First-principles data

Task: estimate the RPBE at r2SCAN's lattice result for Be$_{\mathrm{Al}}$-V$_{\mathrm{As}}$ in zinc-blende aluminum arsenide in F-43m (charge -1, Cs symmetry, local vibrational mode: the 3rd highest of 3, in a phonon gap) (remark: its lab check passed, but had no case like this).
Answer: harmonic frequency calculated in the 64-atom host supercell with one k-point 285 cm-1

Q: What does DFT (r2SCAN) give for O on P's site next to Si on In's site in zinc-blende InP in F-43m (charge 0, Cs symmetry, local vibrational mode: the 8th highest of 8, in a phonon gap) (remark: its lab check passed, but had no case like this)?
A: The harmonic frequency is 212 cm-1, the harmonic vibrational frequency with ¹⁸O substituted for ¹⁶O at the defect O atom is 210 cm-1 and the harmonic frequency with the defect's ²⁸Si replaced by ³⁰Si is 210 cm-1.

Q: What does rev-vdW-DF2 give for the band of the antisymmetric deformation of CH3 bonded to N (12 modes per cell) at the reacting site after the step N-H* + Hf(NMe2)4 → N-Hf(NMe2)3* + HNMe2 on a-Si$_{3}$N$_{4}$ surface (4.3 NH$_{2}$ nm⁻², 4.3 NH nm⁻²) (1.2 nm² cell) (remark: such values missed their lab check in r2SCAN+rVV10; one small patch, and a learned potential made the glass; the product may have lower forms)?
A: The intensity-weighted ⟨ν̃_harm⟩ is 1429 cm-1.

Task: estimate the DFT (r2SCAN) result for Al on La's site next to a vacancy of La in hexagonal La2O3 in P-3m1 (charge -3, C1 but nearly Cs symmetry, local vibrational mode: the highest of 4) (remark: its lab check passed, but had no case like this).
Answer: harmonic frequency 696 cm-1

Q: What does rev-vdW-DF2 give for the band of the antisymmetric Si-O stretch of O bonded to two Si (one mode per cell) at the reacting site before the step O-SiMe3* + SiCl4 → O-SiCl3* + SiMe3Cl (earlier: SiMe3(NMe2) binds at O-H and loses NMe2 as HNMe2) on α-cristobalite SiO2(101) with 4.9 single silanols per nm² (1.6 nm² cell) (remark: such values missed their lab check in r2SCAN+rVV10)?
A: The harmonic vibrational frequency is 1042 cm-1.

Q: What does rev-vdW-DF2 give for the band of the rock of CH3 bonded to S (2 modes per cell) at the reacting site after the step OH* + MeSO3H → O3SMe* + H2O on hydroxyl-terminated monoclinic HfO$_{2}$(-111) with 2.3 terminal and 2.3 bridged OH per nm² (1.3 nm² cell) (remark: such values missed their lab check in r2SCAN+rVV10; the product may have lower forms)?
A: The intensity-weighted ⟨ν̃_harm⟩ is 947 cm-1.

Task: estimate the DFT (r2SCAN) result for Si$_{\mathrm{Ga}}$-F$_{\mathrm{i}}$ in wurtzite gallium nitride in P6$_{3}$mc (charge 0, Cs symmetry, local vibrational mode: the 3rd highest of 10 found about its light atoms) (remark: further local modes may be missing; may lie within the host's longitudinal optical band).
Answer: harmonic frequency 780 cm-1 and harmonic frequency with the defect's ²⁸Si replaced by ³⁰Si 779 cm-1

Q: What does r2SCAN+rVV10 give for the band of the rock of GeH3 bonded to Si (mixed with the motion of the slab's own bonds; 4 modes per cell) at the reacting site after the step Ge2H6(g) → GeH3* + GeH3* (at an adatom and the nearest rest atom (bare Si and bare Si)) on bare Si(111)-2×2 with adatoms (1.5 nm² cell) (remark: the product may have lower forms)?
A: The intensity-weighted ⟨ν̃_harm⟩ is 449 cm-1 and the harmonic freq. (deuterated, H → D) is 346 cm-1.

Q: What does r2SCAN+rVV10 give for the band of the skeletal bend at CH bonded to two C and Ru (mixed with the skeletal bend at Ru bonded to five C and three Ru; bend of CH bonded to two C and Ru; the highest in wavenumber of 3 such; 2 modes per cell) at the reacting site after the step RuCp2 → Ru(C5H5)* + C5H5* on clean (0001) surface of ruthenium (1.0 nm² cell) (remark: such values missed their lab check in r2SCAN+rVV10; the product may have lower forms)?
A: The intensity-weighted ⟨ν̃_harm⟩ is 831 cm-1.

Task: estimate the PBEsol at r2SCAN's lattice result for Mg$_{\mathrm{Ga}}$-S$_{\mathrm{As}}$ in zinc-blende gallium arsenide (charge 0, C3v symmetry, local vibrational mode: the highest of 2, shared by the defect's Mg and S).
Answer: harmonic frequency calculated in the 64-atom host supercell with one k-point 322 cm-1

Q: What does r2SCAN+rVV10 give for the band of the rock of CH3 bonded to N (the 3rd highest in wavenumber of 3 such; 2 modes per cell) at the reacting site after the step SiMe3(NMe2) → SiMe3* + NMe2* on bare MgO(100) (1.4 nm² cell) (remark: such values missed their lab check in r2SCAN+rVV10; the product may have lower forms)?
A: The intensity-weighted ⟨ν̃_harm⟩ is 1087 cm-1 and the harmonic freq. (deuterated, H → D) is 832 cm-1.

Q: What does r2SCAN+rVV10 give for the band of the wag of CH2 bonded to two Mo and O (one mode per cell) at the reacting site after the step OMe* → H2C=O* + H* (earlier: OMe is adsorbed alone) on clean (110) surface of molybdenum (1.1 nm² cell) (remark: such values missed their lab check in r2SCAN+rVV10; the product may have lower forms)?
A: The harmonic vibrational frequency is 1179 cm-1 and the harmonic freq. (deuterated, H → D) is 911 cm-1.